DFT results

At the HSE06+D3 level, Al2 Se5 in #12 shows a calculated smallest direct gap of 2.414 eV.
According to r2SCAN, the (112̄0) K1 Li2 Lu1 Sb2 surface in #164 (6.9-Å-thick slab) has a calculated smallest direct gap of 1.317 eV.
At the HSE06 level, Ba4 I5 P1 in #12 shows a calculated smallest direct gap of 2.496 eV.
According to HSE06, the (1 0 0) Cs1 K1 S1 surface in #129 (7.6-Å-thick slab) has a calculated smallest direct gap of 2.261 eV.